Calculated properties

Formula  Symmetry  Case  Method  Remark  Result
monoclinic ZrO2  -  complex formed by Cl incorporated on the O sublattice and Al incorporated on the Zr sublattice, charge -1, spin 1/2, on the O site with 3 Zr at a mean 2.09 Å, about C1 symmetry, nucleus: Zr with 6 O at 2.11 to 2.29 Å and 1 Cl at 2.52 Å, with the most spin  HSE06 hybrid DFT  hardly checked against measurements for such a metal; much of the isotropic part may be the PAW potential's error; the isotropic part is numerically unsure by about 3 MHz; the orbital term is left out, and may be large; the isotropic part lacks core polarization  isotropic hyperfine parameter a for zirconium-91 57.5 MHz
GaN  -  complex formed by a native N interstitial and Ge incorporated on the Ga sublattice, charge +1, C1 but nearly Cs symmetry, local vibrational mode: the 2nd highest of 4, an asymmetric Ge-N-Ga stretch  RPBE at r2SCAN's lattice  -  harmonic frequency ω 797 cm⁻¹
a-SiO2 with 4.1 F atoms/nm²  -  etch step (*O)2SiF2 + ClF3(g) → (*O)SiF3 + *OClF2 (ClF3 breaking the Si-O back bond), Si site with initial bond lengths Si-F 1.56, 1.58 Å and Si-O 1.60, 1.61 Å, breaking the 1.61 Å bond, 1.45 nm² cell  r2SCAN+rVV10  one edge is a state of the slab's back; one patch of a glass that a learned potential made; one site of one small amorphous model; the surface is metastable, as it has a lower form  calculated electronic gap of the starting thin slab model, counting surface states 6.49 eV; calculated Eg of the thin slab at the TS, surface states included 2.90 eV; calculated band gap of the thin slab with adsorbed products, including surface states 3.41 eV
amorphous ternary oxide containing indium and gallium in a mole ratio of 1 to 1  -  O atom (bonded to 2 In and 2 Ga at 1.93 to 2.22 Å), melt-quench model no. 6, without defects  r2SCAN meta-GGA  such values missed their lab check; a learned potential made the glass; the sign means little, as η is near 1  C_Q(¹⁷O) 1.86 MHz; quadrupolar asymmetry 0.92
monoclinic Ga2O3  -  Ca incorporated on the Ga sublattice, Wyckoff letter i, multiplicity 4, bonded to 6 O, mean bond length 2.00 Å  r2SCAN meta-GGA  -  number of unpaired electrons in the +1 charge state 0.0
Ta4N5  I4/m  C trapped at a vacancy of Ta, C next to 1 N, host N displaced off the lattice sites, including the vacancy's formation, C taken from diamond, removed Ta referred to the pure element  RPBE on rescaled r2SCAN geometries  not checked against measurements; a site further from the vacancy may bind it more  heat of solution without zero-point correction 4.76 eV
initially pristine α-MoO3(010) with HBr adsorbed at 1.5 nm⁻²  -  1.29 nm² surface cell  r2SCAN+rVV10  from a provisional projection; the slab may be too thin  average Br–H ICOHP of added Br bonded to 1 H -6.90 eV; mean Br-H bond order (ICOBI) for added Br bonded to 1 H 0.92
O vacancy with added H near the interface of SiO2 on Si0.75Ge0.25(001) strained to Si  -  Si0.75Ge0.25 side of interface 1, d = 0.3 Å  HISS  one site in one model; not checked against measurements  energy of reaction for passivation, with the atomic chemical potential fixed by H2 molecules and EF at the centre of the Si0.75Ge0.25 band gap (negative if energy is released) 0.38 eV
single Cr atom adsorbed at an A-type, square-microfaceted step of Ag(111)  -  -  transition-state theory on r2SCAN+rVV10  this method missed its lab check on barriers; the prefactor is assumed, and may be tenfold off  Γex per path for step descent at 25 °C 4.1e+06 s⁻¹; Γex per path for step descent at 100 °C 5.4e+07 s⁻¹; Γex per path for step descent at 250 °C 1e+09 s⁻¹; Γex per path for step descent at 400 °C 5.3e+09 s⁻¹
bare (110)-oriented tantalum surface  -  C atom (in C8H13Pt; bonded to 3 C) of reacted Pt(MeCp)Me3 (split into C8H13Pt (on Ta) and CH3 (on Ta)), adsorbed at a surface density of 0.81 × 10¹⁴ per cm²  PBEsol ΔSCF on r2SCAN+rVV10 geometries  its lab check passed, but had no case like this; other products may be lower  C 1s core-level binding energy (CLBE, Fermi-level reference, aligned to one measured peak) 284.26 eV
zinc-blende GeSi  F-43m  Pb incorporated on the Si sublattice, ordered structure, neutral charge state  r2SCAN + T-matrix  not checked against measurements; the real, disordered material conducts heat much less well  lowest-lying phonon scattering resonance frequency, phase-shift derived, sharp or broad 1.7 THz
surface reaction SiH4_ad → SiH3_ad + H_ad on Si-terminated CoSi2(111) in the presence of 9.9 coadsorbed Cl per nm²  -  surface cell area 1.12 nm²  harmonic transition-state theory on RPBE//rev-vdW-DF2  the layer has a lower arrangement that the search missed; the surface itself rearranges; the layer rearranges into a higher form than its reference, and a lower one may exist; may include a further rebuilding of the surface  log10 γ (reaction probability per gas-phase collision with the surface, no blocking by the layer, 300 °C) -21.6